DFT results

formula	system	method	remark	quadrupole coupling C_Q of ⁶⁷Zn [MHz]
amorphous InGaZnO4 quenched at 270 K/ps	Zn atom (bonded to 4 O at 1.88 to 2.09 Å), pristine, quenched model 2	LAK on r2SCAN geometries	such values missed their lab check; a learned potential made the glass	-27.9